First-principles data

According to DFT-r2SCAN, GaN (P63mc) with B on 1.39% of the Ga sites (6.1×10²⁰ cm⁻³) (periodic array of neutral dopants, at the undoped r2SCAN lattice) (remark: not checked against measurements) has a mean linear strain ε_lin if the fixed-cell constraint were released of -0.262 %, a stress-free strain along c of -0.251 %, a strain normal to the c axis if the cell were allowed to relax of -0.268 %, a linear lattice strain per unit dopant concentration of -4.30 Å3 and a calculated ΔE_g from dopant-induced strain only of 0.052 eV.

According to DFT-r2SCAN, Ga_Zn-doped MgZnO2 (Pmc2_1, 3.12% of Zn sites, 6.6×10^20 cm^-3) (ordered-alloy model, periodic arrangement of neutral dopant atoms, cell size and shape as in the undoped r2SCAN bulk) (remark: not checked against measurements) has a mean linear strain ε_lin if the fixed-cell constraint were released of 0.083 %, an a-axis strain for a fully relaxed cell of 0.075 %, a lattice strain along b if the cell were freed of 0.060 %, a stress-free strain along c of 0.114 %, a linear lattice strain per unit dopant concentration of 1.26 Å3 and a calculated ΔE_g from dopant-induced strain only of -0.008 eV.

According to DFT-r2SCAN, S-doped Ge (Fd-3m, 3.4×10²⁰ cm⁻³, 0.781 at.% substitutional S) (periodic charge-neutral doping, pristine r2SCAN lattice constants) has a mean linear strain ε_lin if the fixed-cell constraint were released of 0.093 % and a linear lattice strain per unit dopant concentration of 2.72 Å3.

According to DFT-r2SCAN, heavily titanium-doped GaN (P63mc, 2.78% of the gallium replaced, 1.2×10²¹ dopant atoms/cm³) (periodic array of neutral dopants, at the undoped r2SCAN lattice, site symmetry m) (remark: not checked against measurements; another form is close in energy, and other methods may prefer it) has a mean linear strain ε_lin if the fixed-cell constraint were released of 0.154 %, a stress-free strain along c of 0.069 %, a strain normal to the c axis if the cell were allowed to relax of 0.197 %, a linear lattice strain per unit dopant concentration of 1.26 Å3 and a calculated ΔE_g from dopant-induced strain only of -0.027 eV.

At the DFT-r2SCAN level, P6_3mc ZnO with a substitutional Tl_Zn concentration of 5.9×10²⁰ cm⁻³ (1.39% of Zn sites) (periodic charge-neutral doping, pristine r2SCAN lattice constants) (remark: not checked against measurements) shows a mean linear strain ε_lin if the fixed-cell constraint were released of 0.234 %, a stress-free strain along c of 0.287 %, a strain normal to the c axis if the cell were allowed to relax of 0.207 %, a linear lattice strain per unit dopant concentration of 3.98 Å3 and a calculated ΔE_g from dopant-induced strain only of -0.011 eV.

According to DFT-r2SCAN, R-3c α-Ga2O3 with 1.56% Ta_Ga (Ta concentration 6.5×10²⁰ cm⁻³) (periodic array of neutral dopants, at the undoped r2SCAN lattice, site symmetry 1) (remark: not checked against measurements; another form is close in energy, and other methods may prefer it) has a mean linear strain ε_lin if the fixed-cell constraint were released of 0.285 %, a stress-free strain along c of 0.267 %, a strain normal to the c axis if the cell were allowed to relax of 0.294 %, a linear lattice strain per unit dopant concentration of 4.40 Å3 and a calculated ΔE_g from dopant-induced strain only of -0.096 eV.

At the DFT-r2SCAN level, GaSb (F-43m) at a substitutional Cd doping level of 5.5×10²⁰ cm⁻³ (Ga-site dopant fraction x = 3.12%) (periodically arranged neutral dopants, cell fixed to the undoped r2SCAN+rVV10 one) shows a mean linear strain ε_lin if the fixed-cell constraint were released of 0.155 % and a linear lattice strain per unit dopant concentration of 2.82 Å3.

At the DFT-r2SCAN level, Tl-doped 3C-SiC (F-43m, 7.6×10²⁰ cm⁻³, 1.56% of Si sites substituted) (periodic charge-neutral doping, pristine r2SCAN lattice constants) (remark: not checked against measurements) shows a mean linear strain ε_lin if the fixed-cell constraint were released of 0.308 %, a linear lattice strain per unit dopant concentration of 4.08 Å3 and a calculated ΔE_g from dopant-induced strain only of 0.006 eV.

According to r2SCAN+rVV10, N-substituted 2H-WS2 (P63/mmc, 1% of S replaced, N_N = 3.7×10²⁰ cm⁻³) (layered crystal in bulk form, ordered neutral dopants, lattice vectors from the r2SCAN+rVV10-relaxed undoped crystal) (remark: not checked against measurements) has a mean linear strain ε_lin if the fixed-cell constraint were released of -0.121 %, a stress-free strain along c of -0.283 %, a strain normal to the c axis if the cell were allowed to relax of -0.041 %, a linear lattice strain per unit dopant concentration of -3.30 Å3 and a calculated ΔE_g from dopant-induced strain only of -0.014 eV.

According to DFT-r2SCAN, Hf_Zn-doped MgZnO2 (Pmc2_1, 3.12% of Zn sites, 6.6×10^20 cm^-3) (ordered-alloy model, periodic arrangement of neutral dopant atoms, cell size and shape as in the undoped r2SCAN bulk) (remark: not checked against measurements) has a mean linear strain ε_lin if the fixed-cell constraint were released of 0.340 %, an a-axis strain for a fully relaxed cell of 0.136 %, a lattice strain along b if the cell were freed of 0.155 %, a stress-free strain along c of 0.730 %, a linear lattice strain per unit dopant concentration of 5.14 Å3 and a calculated ΔE_g from dopant-induced strain only of -0.040 eV.

According to DFT-r2SCAN, InP (F-43m) with Ga on 6.25% of the In sites (1.2×10²¹ cm⁻³) (periodic array of neutral dopants, at the undoped r2SCAN+rVV10 lattice) (remark: not checked against measurements) has a mean linear strain ε_lin if the fixed-cell constraint were released of -0.479 %, a linear lattice strain per unit dopant concentration of -3.91 Å3 and a calculated ΔE_g from dopant-induced strain only of 0.084 eV.

At the DFT-r2SCAN level, Zr-doped InGaZnO4 (R3m, 4% of In sites, 4.9×10²⁰ cm⁻³) (Ga and Zn each in their own layers, periodic dopant array in the neutral charge state, lattice constrained to that of the undoped crystal (r2SCAN)) (remark: not checked against measurements) shows a mean linear strain ε_lin if the fixed-cell constraint were released of 0.073 %, a stress-free strain along c of -0.001 %, a strain normal to the c axis if the cell were allowed to relax of 0.110 %, a linear lattice strain per unit dopant concentration of 1.48 Å3 and a calculated ΔE_g from dopant-induced strain only of -0.007 eV.

According to DFT-r2SCAN, SiGe (F-43m) at a substitutional V doping level of 3.7×10²⁰ cm⁻³ (Si-site dopant fraction x = 1.56%) (ordered-alloy model, periodic arrangement of neutral dopant atoms, cell size and shape as in the undoped r2SCAN bulk) (remark: not checked against measurements) has a mean linear strain ε_lin if the fixed-cell constraint were released of 0.076 %, a linear lattice strain per unit dopant concentration of 2.07 Å3 and a calculated ΔE_g from dopant-induced strain only of 0.004 eV.